## the reaction Si3H8* → SiH3SiHSiH3* + H* on Ni-terminated δ-Ni2Si(100) (axes b < a < c)
harmonic transition-state theory on optB88-vdW//rev-vdW-DF2 results
remark: the same calculation in rev-vdW-DF2 missed its lab check on barriers; a bond is so stretched that an adsorbate may be little more than its pieces; the barrier may be too low, as DFT didn't follow the whole path; it probably has a faster way to split
log10 of the backward rate constant in s⁻¹ (300 °C, per site at unit coverages): 5.6

## surface decomposition of CH₃CH(CH₃)CH₃* to CH₃C(CH₃)CH₃* + H* on the Si termination of tetragonal-phase WSi₂(112)
harmonic transition-state theory on RPBE//rev-vdW-DF2 results
log10 of the backward rate constant in s⁻¹ (300 °C, per site at unit coverages): -5.7
log10 of the reaction probability per collision from the gas (300 °C): -18.7

## Br loss from SiH₃Br* to give SiH₃* and Br* on the Si-terminated (101̄1) facet of hexagonal-phase MoSi₂
harmonic transition-state theory on rev-vdW-DF2 results
remark: this method missed its lab check on barriers; the surface itself rearranges; the saddle is mainly another motion than the bond's breaking; further bonds break past the saddle
log10 of the backward rate constant in s⁻¹ (300 °C, per site at unit coverages): 1.4

## CH₃C(C)C(CH)CH₂(ads) → CH₃C(C)C(C)CH₂(ads) + H(ads) on the Ru(101̄5) surface
harmonic transition-state theory on r²SCAN+rVV10//rev-vdW-DF2 results
remark: the same calculation in rev-vdW-DF2 missed its lab check on barriers
log10 of the backward rate constant in s⁻¹ (300 °C, per site at unit coverages): 5.2

## surface reaction SiI₃CH₃_ads → CH₃_ads + SiI₃_ads over Mo(110)
harmonic transition-state theory on RPBE//rev-vdW-DF2 results
remark: it probably has a faster way to split; only an estimate, as no saddle converged; a reactant or product has no intact minimum
log10 of the backward rate constant in s⁻¹ (300 °C, per site at unit coverages): 3.3

## the reaction Ti(CH3CH(CH3)O)(CH3C(CH3)O)* → Ti(CH3CH(CH3)O)* + CH3C(CH3)O* on Al-terminated Al3Ti(110)
harmonic transition-state theory on optB88-vdW//rev-vdW-DF2 results
remark: the same calculation in rev-vdW-DF2 missed its lab check on barriers; the saddle has no imaginary mode on a rigid slab
log10 of the backward rate constant in s⁻¹ (300 °C, per site at unit coverages): 9.8

## CH₃C(O)CHO(ads) → CH₃C(CH)O(ads) + O(ads) on the Cu(111) surface
harmonic transition-state theory on RPBE//rev-vdW-DF2 results
log10 of the backward rate constant in s⁻¹ (300 °C, per site at unit coverages): 3.0
log10 of the reaction probability per collision from the gas (300 °C): -19.3

## CO₂ dissociation to CO + O on Rh(111) with 9.9 preadsorbed CO per nm², slab cell with a surface area of 1.01 nm²
harmonic transition-state theory on RPBE//rev-vdW-DF2 results
remark: the barrier may be too high, as the path starts above the reactants' lowest state
log10 of the backward rate constant in s⁻¹ (300 °C, per site at unit coverages): 3.4
log10 of the reaction probability per collision from the gas (300 °C, if the layer doesn't block it): -24.1

## reaction Al(EtCp)Cl* → Al(EtCp)* + Cl* on Al-terminated RuAl(100)
harmonic transition-state theory on r²SCAN+rVV10//rev-vdW-DF2 results
remark: the same calculation in rev-vdW-DF2 missed its lab check on barriers; a lower minimum than the products' lies just after the saddle
log10 of the backward rate constant in s⁻¹ (300 °C, per site at unit coverages): 12.4

## Mo(HF)NF₅* → MoNF₅* + HF* on the Mo/N-terminated β-Mo₂N(001) surface
harmonic transition-state theory on RPBE//rev-vdW-DF2 results
remark: no saddle, as the path falls straight to the products; a reactant or product has no intact minimum
log10 of the backward rate constant in s⁻¹ (300 °C, per site at unit coverages): 9.0

## surface reaction Al(CH₃)₃* + RhCl₃* ⟶ Al(CH₃)₃Cl* + RhCl₂* on the Al/Rh-terminated RhAl(110) slab
harmonic transition-state theory on rev-vdW-DF2 results
remark: this method missed its lab check on barriers; a pose with a barely broken bond is lower; close to its periodic image, so may depend on the cell's size; further bonds break past the saddle
log10 of the backward rate constant in s⁻¹ (300 °C, per site at unit coverages): 6.7

## reaction Cu(CH3)* + H* → Cu* + CH4* on Al-terminated θ-CuAl2(001)
harmonic transition-state theory on rev-vdW-DF2 results
remark: this method missed its lab check on barriers; the surface itself rearranges; the saddle is only one stage's, and another may be higher; DFT didn't follow the whole path
log10 of the backward rate constant in s⁻¹ (300 °C, per site at unit coverages): 2.7